DFT results

C at the Ga site near the cation-terminated In0.5Ga0.5As(001) interface with Al2O3 on top, depth 2.9 Å in In0.5Ga0.5As from interface 1, upper cation-terminated In0.5Ga0.5As(001)/Al2O3 interface by TASK (remark: one site in one model; shallow levels aren't counted; includes a wider rearrangement of the stack; the defect moves or rebonds away from this site) → most stable defect charge state with the Fermi energy at the valence-band maximum of In0.5Ga0.5As 1 e, equilibrium charge state with EF at the conduction band edge of In0.5Ga0.5As 0.00 e